crystal & space group & system & theory & result \\
\hline
Sc2C & P-3m1 & - & MACE-MPA-0 (machine-learned potential) & formation energy from the elements -0.5 eV/atom \\
Ti2PdS6 & P-1 & sheet, 1 layer & rVV10 & calculated band gap Eg 0.3 eV \\
Sn2TiO4 & P42/mbc & Sc substituting for Sn (Sc_Sn), on 1 of 8 sublattice sites & HSE06 & calculated gap between the highest occupied and lowest unoccupied levels 0.000 eV; total spin magnetic moment of the cell 1 μB; maximum local spin moment 0.232 μB \\
(010) GaAl2AsSb2 surface & Cm & 8.5 Å slab & HSE06 & calculated band gap Eg 1.4 eV \\